DFT results

At the HSE06@PBE level, a sheet of W2SSe3 (P2/m) (2 layers) shows a computed direct gap E_g,dir of 1.859 eV.
According to DFT (LDA), the (010) surface of Be3ZnSTeSe2 (Cm) (3.8 Å film) (remark: doubtful: it includes the strain energy of another functional's geometry) has a surface energy γ of 1.0 J m⁻².
According to HSE06@PBE, Ga3P2As (P3m1) has a computed band gap of 1.8 eV.
At the DFT-PBE level, BaSrBi₆ (P4/mmm, tetragonal) shows a D(E) averaged from about 0.4 eV below to about 0.4 eV above E_F of 0.533 states/eV per atom.
According to DFT (LDA), the TiNbO₄(100) surface (I4̄m2, tetragonal) (7.8 Å thin film) has a D(E) averaged from about 0.2 eV below to about 0.2 eV above E_F of 0.189 states/eV per atom.
At the DFT-PBEsol level, a neutral vacancy on the selenium sublattice (V_Se) (next to 2 Ti and 1 Zr) in a sheet of ZrTiSnSe₆ (supercell of 27 atoms) shows a computed largest spacing between adjacent energy levels near the Fermi level of 0.261 eV and a computed E_LUMO − E_HOMO of 0.000 eV.
At the DFT (r2SCAN) level, the (110) facet of zircon (ZrSiO₄) (9.4 Å thin film) shows a mean nearest-neighbor separation of 1.715 Å, a film thickness (nucleus to nucleus) of 8.889 Å and a minimum nearest-neighbour distance of 1.619 Å.
According to rev-vdW-DF2, Bi substituting for Se (site 3 of 3) in Nb2Se3Te (P3m1) (8.33% Bi) (remark: doubtful: the average over energy may be far from the value at the Fermi level itself, and can even change the other way) has a D(E) averaged from about 0.4 eV below to about 0.4 eV above E_F of 0.703 states/eV per atom.
At the PET-MAD-S 1.6 (machine-learned potential) level, PdPt7GeSi7 (P1) shows a cell volume per atom of 15 Å³ per atom.
At the DFT-PBE level, a neutral vacancy on the copper sublattice (V_Cu) in CoCuAl₄ (P4/mmm, tetragonal) (vs. pure elements, 24 atoms/cell) shows a formation energy E_f of 0.7 eV.
According to hybrid DFT (HSE06), the YScInN₃(010) surface (Imm2, orthorhombic) (9.5 Å thin film) has an ionization energy of 4.3 eV.
According to DFT-PBEsol, the rock salt InN(001) surface (Fm3̄m, cubic) (7.0 Å thin film) has a surface energy γ of 0.9 J m⁻².
At the DFT (LDA) level, a neutral aluminum-on-indium antisite (Al_In) (site 2 of 2) in YAl₂In₂N₅ (R3m, rhombohedral) (vs. pure elements, 40 atoms/cell) shows a formation energy E_f of -2.4 eV.
At the MACE-MPA-0 (machine-learned potential) level, sulfur incorporated on the nitrogen sublattice (S_N) (next to 4 Ge) in Ge₅SiN₈ (R3̄m, rhombohedral) (1-in-16 replacement) shows an energy of substitution of 3.1 eV.
According to DFT-PBEsol, the Ti₃Co₂NiSi₃(110) surface (Amm2, orthorhombic) (6.9 Å thin film) has a D(E) averaged from about 0.2 eV below to about 0.2 eV above E_F of 0.851 states/eV per atom.
According to DFT-PBE, a neutral lithium-on-tin antisite (Li_Sn) in LiSnCl₃ (R3c, rhombohedral) (vs. pure elements, 30 atoms/cell) (remark: doubtful) has a formation energy E_f of -0.5 eV.